A Ga atom (bonded to 6 O; 2.54 Å from the defect) at interstitial H (charge -1; as a hydroxyl; nearest metals Ga at 2.4 Å, Ga at 2.5 Å, Ga at 2.7 Å, In at 2.8 Å and Ga at 2.9 Å) in InGaZnO$_4$ in the amorphous phase was studied in r²SCAN (remark: not checked against measurements; a learned potential made the glass; it may ionize in a larger cell; metals trap two of the electrons, and in HSE06 such forms are almost never as stable as charge +1; without the cell's charged background, about 0.2 eV higher per unit of positive charge; with the core hole its sign may differ), where its ΔE$_B$(Ga 1s, initial state) with respect to the pristine-film Ga average equals -0.23 eV and its initial-state gallium 1s core-electron binding energy minus that of the same atom without the defect equals 0.24 eV.